Computed values

crystal  symmetry  theory  remark  ω_max(Γ) [cm-1]
VRu2TiN4  P3m1  PET-OMat-S (machine-learned potential)  without LO-TO splitting  655